Simulation summary

Q: What does transition-state theory on rev-vdW-DF2//r2SCAN+rVV10 (no better than guessing on published processes) give for the initial uptake of GaCl3 with no inhibitor on bare TiN(100) versus amorphous SiO2 with 4.1 OH per nm² (precursor at 10 Pa) (remark: this method missed its lab check on sticking probabilities; first steps on ideal surfaces, not a film's selectivity; one patch of a glass that a learned potential made; the slab has a lower form; this approach missed its lab check on selectivity; uptake on TiN(100) may be too high)?
A: The decimal log of the ratio of uptake rates on TiN(100) and on SiO2 at 150 °C is 1.0, the decimal log of the ratio of uptake rates on TiN(100) and on SiO2 at 250 °C is 1.5 and the decimal log of the ratio of uptake rates on TiN(100) and on SiO2 at 350 °C is 2.0.